Calculated properties

crystal  space group  case  theory  remark  result
gas-phase reaction Sb(OiPr)3 → SbH(OiPr)2 + Me2CO  -  -  PBE0-D3(BJ)  not checked against measurements  298 K reaction enthalpy 106.8 kJ/mol; ΔS(298 K, 1 bar) for the reaction 190 J/(mol K)
OH-terminated monoclinic HfO2(001) (7.6 bridging OH nm⁻²)  -  band of the antisymmetric C-H stretch of CH3 bonded to Si (6 modes per cell) at the reacting site after the step O-H* + SiMe3(NMe2) → O-SiMe3* + HNMe2, A_cell = 1.1 nm²  PBEsol  not checked against measurements; the product may have lower forms; rough, from few k-points  infrared band strength per cell, summed over the two in-plane axes 20 km/mol
substitutional As impurity at a lattice site 1.2 Å beneath the (110) surface of Rh  -  relaxed As position: off-site  RPBE on rescaled rev-vdW-DF2 geometries  the same calculation in rev-vdW-DF2 missed its lab check on pure metals  ΔE for host + AsH3(g) → host with As in place of one Rh + 3/2 H2(g) + Rh(s) -1.54 eV; segregation energy relative to the equivalent site 5.2 Å below the surface (negative if this site is favored) -1.03 eV
t-phase Hf0.5Zr0.5O2 (P42/nmc) with 9.38% Mg (cation-site basis) and 4.69% compensating O vacancies (O-site basis)  -  zero pressure, one Zr15Hf14Mg3O61 SQS  r2SCAN  the same calculation in r2SCAN+rVV10 missed its lab check; the tetragonal cell is distorted, and is tetragonal only on average  tr(ε^S)/3 (static, relative) 35.8; ε_min^S (static, smallest principal value) 20.5; middle eigenvalue of the static dielectric tensor at fixed strain 38.5; largest principal low-frequency dielectric constant, clamped (fixed strain) 48.4
RhSi  P213, cubic  silicon vacancy (V_{Si})  RPBE + dilute-defect thermodynamics with r2SCAN vibrations  the same calculation in r2SCAN missed its lab check on diffusion in compounds  lg cd at thermal equilibrium, 400 °C, stoichiometric material, cd per lattice site -7.0; log10 ceq (per lattice site) at 400 °C, Rh-rich by 0.2 at.% -2.4; log10 ceq (per lattice site) at 400 °C, Si-rich by 0.2 at.% -11.6
Li2Ca2Ta3O10  I4/mmm, tetragonal  r2SCAN-optimized geometry  r2SCAN + Boltzmann transport with a constant mean free path  not checked against measurements  relative resistivity change in a transverse magnetic field (orbital effect, averaged over three axes, B times mean free path of 100 T nm) 0.73 %; relative resistivity change in a transverse magnetic field (orbital effect, averaged over three axes, B times mean free path of 1000 T nm) 44 %; longitudinal orbital MR ratio [ρ(B) − ρ(0)]/ρ(0) at Bℓ = 100 T nm, three-axis mean 0.052 %; longitudinal orbital MR ratio [ρ(B) − ρ(0)]/ρ(0) at Bℓ = 1000 T nm, three-axis mean 0.45 %
gaseous CoMe(CO)4  -  name: tetracarbonyl(methyl)cobalt  r2SCAN-D4//ωB97X-D3(BJ)  not checked against measurements  vertical detachment energy of the rearranged anion 2.46 eV
gaseous ZrF4(NCMe)  -  name: (acetonitrile)tetrafluorozirconium  ωB97M-V without VV10//ωB97X-D3(BJ)  -  permanent dipole moment 8.75 D
ZrO2:(Y,W) in the polar Pca2₁ phase, on 12.5% and 6.25% of cation sites respectively  -  zero pressure, one Zr26Y4W2O64 SQS  r2SCAN+rVV10  not checked against measurements  a-axis lattice parameter 5.302 angstrom; b-axis length 5.089 angstrom; unit-cell edge c 5.109 angstrom
HfSiO4  I41/amd  Ge on Hf's site, charge -2  r2SCAN  such values missed their lab check; the frozen core may make Si's shifts 10 to 20% too large  Si 2p ΔBE (initial state, defective minus perfect crystal, 2-atom average at 3.0 Å from the defect center) -0.89 eV; initial-state Si 2p BE shift vs. pristine bulk (one atom, 3.7 Å from defect center) -0.76 eV
association complex formed by ScCl3 and SiH2I2 in the gas phase before they exchange ligands to yield ScCl2I and SiH2ClI  -  multiplicity: singlet  ωB97X-D3(BJ)  -  scandium–chlorine distance for the bond that the reaction cleaves 2.30 angstrom; Mayer bond order of the Sc–Cl bond broken in the reaction 0.98; silicon–iodine distance for the bond that the reaction cleaves 2.47 angstrom; Mayer bond order of the Si–I bond broken in the reaction 0.96; Sc–I distance (bond formed in the reaction) 2.86 angstrom; Mayer bond order of the Sc–I bond formed in the reaction 0.49
the gas-phase dissociation CHCl=CHCl⁻ (much stretched) → CHClCH + Cl⁻  -  parent molecule: (Z)-1,2-dichloroethylene  ωB97M-V//ωB97X-D3(BJ)  not checked against measurements  fragmentation energy at 0 K 0.52 eV
amorphous In-Zn oxide (In:Zn = 1:3)  -  O atom (bonded to 1 In and 3 Zn; 3.78 Å from the defect) at interstitial H (charge -1; as a hydroxyl; nearest metals Zn at 2.0 Å, Zn at 2.2 Å, Zn at 2.6 Å, In at 2.6 Å and Zn at 2.7 Å)  LAK on r2SCAN geometries  such values missed their lab check; a learned potential made the glass; it may ionize in a larger cell; metals trap two of the electrons, and in HSE06 such forms are almost never as stable as charge +1  nuclear quadrupole coupling constant C_Q of ¹⁷O 2.40 MHz
nickel-doped HfO2 in the polar Pca2_1 phase, Ni on 3.12% of cation sites with compensating V_O on 1.56% of O sites  -  zero stress, single Hf31NiO63 SQS, homogeneous polarization switching via Pbcm, O ions crossing the cation planes  r2SCAN+rVV10  -  transition-state volume per cation 32.39 Å³; computed E_gap (at the transition state) 2.42 eV
Al3Ni  Pnma  r2SCAN structure, axes c < a < b  PBEsol  -  a-axis ρ₀λ figure of merit in the constant-mean-free-path approximation 18.0 ×10⁻¹⁶ Ω m²; b-axis ρ₀λ figure of merit in the constant-mean-free-path approximation 12.1 ×10⁻¹⁶ Ω m²; ρ₀λ product along c (constant mean free path approximation) 15.6 ×10⁻¹⁶ Ω m²; ρ0λ from the directionally averaged conductivity in the constant-mean-free-path approximation 14.8 ×10⁻¹⁶ Ω m²
atomic F adsorbed on hydroxylated α-Al2O3(1-102), with 4.1 terminal OH and 4.1 bridging OH per nm²  -  coverage 0.82 per nm²  RPBE-D3//r2SCAN+rVV10  not checked against measurements; a bond of the surface opens  adsorption energy E_ads (negative = exothermic) -3.12 eV; adsorption energy using one-half the total energy of free F2 as the zero -2.14 eV
isolated neutral Mn–Sr diatomic system  -  energies in the center-of-mass system, collision at zero impact parameter, lowest state found  scalar-relativistic Hartree-Fock  not checked against measurements  minimum interatomic separation R_min in a collision at 1000 eV 0.580 angstrom; minimum interatomic separation R_min in a collision at 3000 eV 0.3997 angstrom
gas-phase dissociative ionization e⁻ + GeMe3(OCH2CF3) → GeMe3 + OCH2CF3⁺ (rearranged) + 2 e⁻  -  -  r2SCAN-D4//ωB97X-D3(BJ)  not checked against measurements  0 K thermochemical limit for the reaction 11.88 eV
one CH4 molecule on free-standing monolayer h-BN with a triangular nine-atom hole (six B and three N) whose 9 rim atoms each carry one H  -  TS geometry for crossing the membrane  r2SCAN+rVV10  -  imaginary vibrational frequency along the pathway with the membrane atoms frozen 143 1/cm
beta-Ga2O3 (C2/m) containing 3.2×10²¹ silicon atoms per cubic centimeter in place of 8.33% of its gallium atoms  -  charge-neutral periodic doping, site bonded to 4 oxygen atoms, cell fixed to the undoped r2SCAN lattice, no spin-orbit interaction  HSE06 on r2SCAN geometries  not checked against measurements  number of free electrons donated by each dopant atom 1; computed undoped host band gap 4.151 eV
zinc-blende GaAs  F-43m  interstitial Al, charge +3, no free-carrier scattering  HSE06 (partly with r2SCAN force constants) + T-matrix and Boltzmann transport  the same calculation in r2SCAN missed its lab check on dopants that give free carriers; the defect's scattering is probably a little low  threshold defect concentration (10% decrease in lattice thermal conductivity κ_lat, 300 K) 1.1e+19 cm⁻³; threshold defect concentration (50% decrease in lattice thermal conductivity κ_lat, 300 K) 1.8e+20 cm⁻³
amorphous InGaZnO4  -  O atom (bonded to 3 In and 1 Ga; 2.75 Å from the defect) at an O vacancy (charge +2; the missing O was bonded to 2 In and 1 Ga; nearest metals In at 2.3 Å, In at 2.5 Å, Ga at 3.0 Å, In at 3.2 Å and Ga at 3.4 Å)  r2SCAN  not checked against measurements; a learned potential made the glass; without the cell's charged background, about 0.2 eV higher per unit of positive charge; with the core hole its sign may differ  initial-state chemical shift of the O 1s binding energy from its mean in the defect-free film 1.38 eV; initial-state oxygen 1s core-electron binding energy minus that of the same atom without the defect 0.70 eV
Ir  Fm-3m, cubic  ruthenium replacing iridium at the 60-degree (1/2)⟨110⟩ dislocation, slip vector 1/2⟨110⟩ on (111), line sense along ⟨110⟩, one defect per 8.1 Å of dislocation length  PBEsol  -  bulk value of the shortest Ru bond length 2.69 angstrom; Löwdin atomic charge on Ru (bulk) 0.12 e
W at the bcc Mo Σ19 (116)[1-10] symmetric tilt boundary  -  one solute per 0.61 nm² of boundary area  RPBE  only its sign in r2SCAN was checked against measurements  free-surface minus interface segregation energy per solute atom (Rice-Wang, negative = embrittling), with the most stable site on either fracture surface 0.00 eV